First-principles data

compound	system	method	remark	result
amorphous InGaZnO4 of low density (5.53 g/cm³)	Zn atom (neighbours O at 1.90, 1.94, 2.03 and 2.09 Å; nearest metal In at 2.92 Å; 4.38 Å from the defect) at an O vacancy holding one H (charge 0; as H on metal; the missing O was bonded to 2 In, 1 Ga and 1 Zn; nearest metals Zn at 1.6 Å, In at 2.1 Å, In at 2.7 Å, Ga at 3.2 Å and Zn at 3.5 Å)	DFT-r2SCAN	a learned potential made the glass; this form is never the stable one in HSE06	net s spin on the atom (in its PAW sphere) 0.002 electrons; net p spin on the atom (in its PAW sphere) 0.001 electrons; net d spin on the atom (in its PAW sphere) 0.002 electrons
amorphous In-Ga-Zn oxide (In:Ga:Zn = 2:1:1)	In atom (neighbours O at 2.10, 2.13, 2.17, 2.17 and 2.19 Å; nearest metal In at 3.16 Å; 2.13 Å from the defect) at an O vacancy (charge +1; the missing O was bonded to 3 In; nearest metals In at 1.8 Å, In at 2.1 Å, In at 2.3 Å, In at 3.1 Å and Ga at 3.3 Å)	HSE06 on r2SCAN geometries	a learned potential made the glass; it may ionize in a larger cell; this form is never the stable one in HSE06	net s spin on the atom (in its PAW sphere) 0.026 electrons; net p spin on the atom (in its PAW sphere) 0.018 electrons; net d spin on the atom (in its PAW sphere) 0.008 electrons
amorphous gallium-zinc oxide (5:1 Ga:Zn)	O atom (neighbours Ga at 1.86 Å (which has 3 O), Ga at 1.87 Å (4 O), Zn at 2.05 Å (4 O); 2.74 Å from the defect) at an O vacancy (charge +1; the missing O was bonded to 3 Ga; nearest metals Ga at 1.5 Å, Ga at 1.9 Å, Ga at 2.2 Å, Ga at 3.2 Å and Ga at 3.6 Å)	DFT-r2SCAN	a learned potential made the glass; this form is never the stable one in HSE06	net s spin on the atom (in its PAW sphere) 0.008 electrons; net p spin on the atom (in its PAW sphere) 0.082 electrons
amorphous In-Ga-Zn oxide (In:Ga:Zn = 1:3:6)	Ga atom (neighbours O at 1.84, 1.85 and 1.93 Å; nearest metal Zn at 2.97 Å; 1.85 Å from the defect) with the most spin in its sphere at an O vacancy (charge +1; the missing O was bonded to 2 Ga and 2 Zn; nearest metals Ga at 1.9 Å, Zn at 2.4 Å, Zn at 2.4 Å, Ga at 2.7 Å and Ga at 3.5 Å)	LAK on r2SCAN geometries	a learned potential made the glass; this form is never the stable one in HSE06	net s spin on the atom (in its PAW sphere) 0.133 electrons; net p spin on the atom (in its PAW sphere) 0.111 electrons; net d spin on the atom (in its PAW sphere) 0.003 electrons
amorphous gallium-zinc oxide (1:1 Ga:Zn)	Zn atom (neighbours O at 1.93, 2.03 and 2.09 Å; nearest metal Zn at 2.76 Å; 1.88 Å from the defect) with the most spin in its sphere at an O vacancy (charge +1; the missing O was bonded to 4 Zn; nearest metals Zn at 1.9 Å, Zn at 1.9 Å, Zn at 2.1 Å, Zn at 2.8 Å and Ga at 3.3 Å)	LAK on r2SCAN geometries	a learned potential made the glass; this form is never the stable one in HSE06	net s spin on the atom (in its PAW sphere) 0.074 electrons; net p spin on the atom (in its PAW sphere) 0.053 electrons; net d spin on the atom (in its PAW sphere) 0.005 electrons
amorphous In-Ga-Zn-O (In:Ga:Zn = 1:3:2)	H atom (neighbours Zn at 1.62 Å (which has 3 O), In at 2.17 Å (4 O); nearest O at 2.25 and 2.39 Å) at interstitial H (charge 0; as H on metal; nearest metals Zn at 1.6 Å, In at 2.2 Å, Ga at 2.5 Å, Ga at 3.1 Å and Ga at 3.2 Å)	DFT-r2SCAN	a learned potential made the glass; the structure isn't a minimum in HSE06; this form is never the stable one in HSE06	net s spin on the atom (in its PAW sphere) 0.066 electrons
amorphous In-Ga-Zn-O (In:Ga:Zn = 1:1:4)	Ga atom (neighbours O at 1.82, 1.84, 1.87 and 1.93 Å; nearest metal Zn at 2.98 Å; 4.17 Å from the defect) at an O vacancy (charge +1; the missing O was bonded to 1 In, 1 Ga and 1 Zn; nearest metals Ga at 1.7 Å, In at 2.1 Å, Zn at 2.4 Å, In at 3.5 Å and In at 3.5 Å)	DFT-r2SCAN	a learned potential made the glass; it may ionize in a larger cell; this form is never the stable one in HSE06	net s spin on the atom (in its PAW sphere) 0.003 electrons; net p spin on the atom (in its PAW sphere) 0.003 electrons; net d spin on the atom (in its PAW sphere) 0.001 electrons
amorphous In-Zn oxide (In:Zn = 1:5)	Zn atom (neighbours O at 1.87, 1.92 and 2.00 Å; nearest metal In at 2.81 Å; 2.88 Å from the defect) at an O vacancy holding one H (charge 0; as H on metal; the missing O was bonded to 2 In and 1 Zn; nearest metals In at 2.3 Å, Zn at 2.5 Å, Zn at 2.6 Å, In at 2.7 Å and In at 2.8 Å)	DFT-r2SCAN	a learned potential made the glass; the structure isn't a minimum in HSE06; this form is never the stable one in HSE06	net s spin on the atom (in its PAW sphere) 0.031 electrons; net p spin on the atom (in its PAW sphere) 0.052 electrons; net d spin on the atom (in its PAW sphere) 0.017 electrons
amorphous indium-zinc oxide (1:2 In:Zn)	Zn atom (neighbours O at 1.90, 1.91 and 2.06 Å; nearest metal Zn at 2.86 Å; 1.9 Å from the defect) at an O vacancy (charge +1; the missing O was bonded to 1 In and 2 Zn; nearest metals Zn at 1.9 Å, In at 2.0 Å, Zn at 2.9 Å, Zn at 3.3 Å and Zn at 3.4 Å)	HSE06 on r2SCAN geometries	a learned potential made the glass; it may ionize in a larger cell; this form is never the stable one in HSE06	net s spin on the atom (in its PAW sphere) 0.024 electrons; net p spin on the atom (in its PAW sphere) 0.029 electrons; net d spin on the atom (in its PAW sphere) 0.011 electrons
amorphous indium-gallium oxide (1:1 In:Ga)	In atom (neighbours O at 2.08, 2.09, 2.10, 2.12 and 2.22 Å; nearest metal Ga at 2.88 Å; 2.6 Å from the defect) at an O vacancy (charge +1; the missing O was bonded to 3 In and 1 Ga; nearest metals Ga at 1.8 Å, In at 2.3 Å, In at 2.6 Å, In at 2.7 Å and Ga at 3.6 Å)	LAK on r2SCAN geometries	a learned potential made the glass; this form is never the stable one in HSE06	net s spin on the atom (in its PAW sphere) 0.001 electrons; net p spin on the atom (in its PAW sphere) -0.001 electrons; net d spin on the atom (in its PAW sphere) 0.001 electrons
amorphous indium-gallium oxide (1:5 In:Ga)	O atom (neighbours Ga at 1.84 Å (which has 4 O), Ga at 1.86 Å (4 O), In at 2.13 Å (5 O); 5.37 Å from the defect) at an O vacancy holding one H (charge 0; as H on metal; the missing O was bonded to 3 Ga; nearest metals Ga at 1.7 Å, Ga at 1.8 Å, Ga at 2.2 Å, Ga at 3.4 Å and Ga at 3.5 Å)	HSE06 on r2SCAN geometries	a learned potential made the glass; it may ionize in a larger cell; this form is never the stable one in HSE06	net s spin on the atom (in its PAW sphere) 0.014 electrons; net p spin on the atom (in its PAW sphere) 0.044 electrons
amorphous Ga2O3	Ga atom (neighbours O at 1.81, 1.87 and 1.89 Å; H at 1.61 Å; nearest metal Ga at 3.16 Å; 1.61 Å from the defect) at an O vacancy holding one H (charge 0; as H on metal; the missing O was bonded to 3 Ga; nearest metals Ga at 1.8 Å, Ga at 1.9 Å, Ga at 2.1 Å, Ga at 3.1 Å and Ga at 3.3 Å)	LAK on r2SCAN geometries	a learned potential made the glass; this form is never the stable one in HSE06	net s spin on the atom (in its PAW sphere) 0.043 electrons; net p spin on the atom (in its PAW sphere) 0.051 electrons; net d spin on the atom (in its PAW sphere) 0.006 electrons